Calculations on ordered Hf0.75Ti0.25 (space group P6_3/mmc, #194) with DFT (r2SCAN) yield a mean Bader basin volume (Hf) of 23.1 Å³ and a mean Bader basin volume (Ti) of 15.2 Å³.
With DFT (r2SCAN), we obtain for P2PdS3Sc6 (space group C2/m, #12) a mean Bader charge (Sc) of 1.66 e, a mean Bader charge (Pd) of -1.63 e, a mean Bader charge (P) of -1.87 e and a mean Bader charge (S) of -1.53 e.
With DFT (r2SCAN), we obtain for La2GaAl (space group P4/mmm) a states at the Fermi level per eV per atom of its element (La 5d) of 0.40, a states at the Fermi level per eV per atom of its element (La 4f) of 0.055, a states at the Fermi level per eV per atom of its element (Ga 4s) of 0.034, a states at the Fermi level per eV per atom of its element (Ga 4p) of 0.19 and a states at the Fermi level per eV per atom of its element (Al 3p) of 0.18.
Calculations on Na2Pb2MgO6 (space group C2/m) with DFT (r2SCAN) yield an electron density of states mass of 0.37 m_e, an effective density of conduction states at 300 K of 5.6e+18 per cm³, a distance to the next conduction band of 2.68 eV, a hole mass of 4.3 m_e, a hole density of states mass of 8.4 m_e and an effective density of valence states at 300 K of 6.1e+20 per cm³.